{"compound": "methylated a-SiO2 (SiOCH model) with 2.8 Si-CH3 and 1.4 OH per nm²", "system": "reaction Si(nBu)(OH)3 → C4H11O3Si* + H* (by O-H scission, opening one of the surface's Si-O bonds; Si(nBu)(OH)3 = butyltrihydroxysilane), slab cell with a surface area of 1.45 nm²", "method": "r2SCAN+rVV10", "remark": "one patch of a glass that a learned potential made; the slab may have a lower form", "d_TS(H–O) of the bond formed in the reaction [Å]": 1.25, "d_TS(O–Si) of the bond formed in the reaction [Å]": 1.75, "O–H separation at the saddle point for the bond that breaks [Å]": 1.16, "O–Si separation at the saddle point for the bond that breaks [Å]": 1.87, "lower bound for the imaginary normal-mode frequency of the first-order saddle point [1/cm]": 960, "zero-point correction to the activation energy measured from the separated reactants [eV]": -0.02}